Calculated properties

Formula & Space group & Theory & Result \\
\hline
KY$_2$MnO$_5$ & Immm, no. 71 & r²SCAN+U & electron mass (along a) 0.42 m_e; electron mass (along c) 2.4 m_e; electron mass (along b) 7.9 m_e \\
K2AgCl2F2 & Cmce & DFT (r2SCAN) & electron mass (along b) 1.2 m_e; electron mass (along c) 1.2 m_e \\
Aurivillius-phase BaBi$_2$Ta$_2$O$_9$ & I4/mmm, no. 139 & DFT (r2SCAN) & electron mass (in the ab plane) 0.33 m_e; electron mass (along c) 14 m_e \\
C2H3Cl3GaN & Pnma & r²SCAN+rVV10 & electron mass (along b) 0.83 m_e; electron mass (along c) 1.2 m_e; electron mass (along a) 1.5 m_e \\